DFT results

* RbPrTe4 (P4/nbm): r2SCAN+rVV10 shifted to the HSE06 gap (remark: 4f levels left out) theoretical onset above band gap 1.07 eV, onset of direct absorption at 10 per μm 2.09 eV, direct absorption at 589 nm 13 per μm, efficiency of an ideal solar cell 0.5 μm thick by direct absorption 8.2 %
* Ni2CrTi3(PO4)6 (R3, no. 146): r2SCAN+U shifted to the HSE06 gap theoretical onset above band gap 0.00 eV, onset of direct absorption at 10 per μm 1.47 eV, direct absorption at 589 nm 0.00 per μm, efficiency of an ideal solar cell 0.5 μm thick by direct absorption 11.8 %
* FrPbAs (R3m, no. 160): r2SCAN+rVV10 shifted to the HSE06 gap theoretical onset above band gap 0.18 eV, onset of direct absorption at 10 per μm 1.59 eV, direct absorption at 589 nm 20 per μm, efficiency of an ideal solar cell 0.5 μm thick by direct absorption 22.2 %
* Cs3NaU3S8 (R-3m, no. 166): r2SCAN+rVV10 shifted to the HSE06 gap theoretical onset above band gap 0.02 eV, onset of direct absorption at 10 per μm 2.45 eV, direct absorption at 589 nm 0.00 per μm, efficiency of an ideal solar cell 0.5 μm thick by direct absorption 14.6 %
* NbSiO4 (I41/amd, no. 141): r2SCAN shifted to the HSE06 gap theoretical onset above band gap 0.37 eV, onset of direct absorption at 10 per μm 2.85 eV, direct absorption at 589 nm 0.00 per μm, efficiency of an ideal solar cell 0.5 μm thick by direct absorption 8.4 %
* Cr2S3 (R-3c, no. 167): r2SCAN shifted to the HSE06 gap theoretical onset above band gap 0.33 eV, onset of direct absorption at 10 per μm 2.03 eV, direct absorption at 589 nm 19 per μm, efficiency of an ideal solar cell 0.5 μm thick by direct absorption 21.6 %
* Cs2NiAs2 (Cmcm): r2SCAN+rVV10 shifted to the HSE06 gap theoretical onset above band gap 0.25 eV, onset of direct absorption at 10 per μm 2.14 eV, direct absorption at 589 nm 5.9 per μm, efficiency of an ideal solar cell 0.5 μm thick by direct absorption 21.7 %
* CaAlGeF (P4/nmm): r2SCAN shifted to the HSE06 gap theoretical onset above band gap 1.29 eV, onset of direct absorption at 10 per μm 2.68 eV, direct absorption at 589 nm 3.4 per μm, efficiency of an ideal solar cell 0.5 μm thick by direct absorption 1.3 %
* SbAs3Se6 (P21/m, no. 11): r2SCAN+rVV10 shifted to the HSE06 gap theoretical onset above band gap 0.16 eV, onset of direct absorption at 10 per μm 1.63 eV, direct absorption at 589 nm 25 per μm, efficiency of an ideal solar cell 0.5 μm thick by direct absorption 25.7 %
* Rb2HgBr3Cl (Immm, no. 71): r2SCAN+rVV10 shifted to the HSE06 gap theoretical onset above band gap 1.05 eV, onset of direct absorption at 10 per μm 3.46 eV, direct absorption at 589 nm 0.00 per μm, efficiency of an ideal solar cell 0.5 μm thick by direct absorption 2.2 %
* Rb4Zr6BCl18 (C2/m, no. 12): r2SCAN+rVV10 shifted to the HSE06 gap theoretical onset above band gap 1.19 eV, onset of direct absorption at 10 per μm 1.89 eV, direct absorption at 589 nm 0.65 per μm, efficiency of an ideal solar cell 0.5 μm thick by direct absorption 5.5 %
* Cs2CrTe3O12 (R-3m): r2SCAN shifted to the HSE06 gap theoretical onset above band gap 0.20 eV, onset of direct absorption at 10 per μm 2.68 eV, direct absorption at 589 nm 0.00 per μm, efficiency of an ideal solar cell 0.5 μm thick by direct absorption 8.4 %
* C10H16MoN6 (P-1, no. 2): r2SCAN+rVV10 shifted to the HSE06 gap theoretical onset above band gap 0.01 eV, onset of direct absorption at 10 per μm 2.45 eV, direct absorption at 589 nm 0.00 per μm, efficiency of an ideal solar cell 0.5 μm thick by direct absorption 14.1 %
* SrBiSe3 (P212121, no. 19): r2SCAN+rVV10 shifted to the HSE06 gap theoretical onset above band gap 0.22 eV, onset of direct absorption at 10 per μm 1.84 eV, direct absorption at 589 nm 28 per μm, efficiency of an ideal solar cell 0.5 μm thick by direct absorption 25.3 %
* Tl2CuI2F2 (P-1, no. 2): r2SCAN+rVV10 shifted to the HSE06 gap theoretical onset above band gap 0.22 eV, onset of direct absorption at 10 per μm 2.18 eV, direct absorption at 589 nm 7.6 per μm, efficiency of an ideal solar cell 0.5 μm thick by direct absorption 22.3 %
* Sr6Sn2O (P21/c, no. 14): r2SCAN shifted to the HSE06 gap theoretical onset above band gap 0.25 eV, onset of direct absorption at 10 per μm 1.07 eV, direct absorption at 589 nm 42 per μm, efficiency of an ideal solar cell 0.5 μm thick by direct absorption 11.7 %